We ran RPBE//r2SCAN+rVV10 on the reaction SiH3CH3(g) → SiH3* + CH3* (dissociative adsorption) at the two atoms of one dimer (bare Si and bare Si) on otherwise saturated Cl/Si(001)-(2×1) surface (in-plane supercell area of 2.36 nm²) (remark: not checked against measurements) and found that its E(pre-reaction complex) − E(surface) − E(gas-phase reactant) is -0.03 eV and its E_rxn of the product vs. separated reactants is -1.57 eV.

When the etch step CH3F(g) → CH3 (on 1 O) + F (on 1 Zr) (CH3F breaking its C-F bond) on clean monoclinic ZrO2(-111) surface (surface area of 1.33 nm² per cell) is calculated with RPBE//r2SCAN+rVV10 (remark: not checked against measurements), the E_ads of the reactant prior to reaction (more negative = stronger binding) is -0.11 eV and the reaction energy with the separated reactants as the zero of energy is -1.18 eV.